Simulation summary

The reaction SiH2Br2(g) → SiH2Br* + Br* (dissociative adsorption) at the two atoms of one dimer (bare Si and bare Si) on otherwise Cl-terminated Si(001)-(2×1) (2.36 nm² cell) was studied in transition-state theory on HSE06-D3(BJ)//r2SCAN+rVV10 with a ωB97M-V cluster correction (remark: r2SCAN+rVV10 missed its lab check on barriers), where its log10 of the rate constant (s⁻¹) for reaction from the adsorbed state at 1000 °C equals 11.3.
Within transition-state theory on r2SCAN+rVV10, the reaction Cl* + H* → HCl(g) (recombinative desorption) at neighbouring atoms of two dimers in one row (Si-Cl and Si-H) on Si-terminated Ge(001)-(2×1), clean apart from the reaction site, with Si as the top atomic layer (2.56 nm² cell) (remark: this method missed its lab check on barriers; a state with two lone dangling bonds may have a lower, spin-polarized form; the products lie above the transition state; the saddle may be that of another motion) is found to have a decadic logarithm of the kinetic constant for passing over the barrier, k in s⁻¹, at 300 °C of -8.2, a decadic logarithm of the kinetic constant for passing over the barrier, k in s⁻¹, at 400 °C of -4.9 and a decadic logarithm of the kinetic constant for passing over the barrier, k in s⁻¹, at 500 °C of -2.5.
The reaction O-Hf(OMe)3* → O-HfH(OMe)2* + H2C=O (β-hydride elimination; following O-H* + Hf(OMe)4 → O-Hf(OMe)3* + MeOH; the grafted Hf is bonded to one O and one OH of the surface) on hydroxylated α-cristobalite SiO2(101) with 4.9 single silanols per nm² (1.63 nm² cell) was studied in transition-state theory on HSE06-D3(BJ)//r2SCAN+rVV10 (remark: not checked against measurements; the products lie above the transition state; the saddle may be that of another motion), where its decadic logarithm of the kinetic constant for passing over the barrier, k in s⁻¹, at 100 °C equals -20.2, its decadic logarithm of the kinetic constant for passing over the barrier, k in s⁻¹, at 200 °C equals -13.2, its decadic logarithm of the kinetic constant for passing over the barrier, k in s⁻¹, at 300 °C equals -8.7 and its decadic logarithm of the kinetic constant for passing over the barrier, k in s⁻¹, at 400 °C equals -5.5.